BaRa3F8 (Pm-3m, cubic) | HSE06+BSE | refractive index at 589 nm with excitons 1.605
LiNbO3-type ZnGeO3 | HSE06+BSE | refractive index at 589 nm with excitons 2.038
SrPbHf2O6 (Cm, monoclinic) | HSE06+BSE | refractive index at 589 nm with excitons 2.247
MgGe2O5 (C2/c, monoclinic) | HSE06+BSE | refractive index at 589 nm with excitons 1.833
Mg4SnGeO8 (Cm, monoclinic) | HSE06+BSE | refractive index at 589 nm with excitons 1.930
Ge2N2O (Cmc21, orthorhombic) | HSE06+BSE | refractive index at 589 nm with excitons 2.042 [measured: Ge2N2O (phase not stated): refractive index = 1.8 (film, GeO2 layer nitrided by long ammonia anneal)]
rhombohedral LaGaO3 (R-3c, rhombohedral) | HSE06+BSE | refractive index at 589 nm with excitons 2.180
Sr2Sc4SO7 (C2/m, monoclinic) | HSE06+BSE | refractive index at 589 nm with excitons 2.224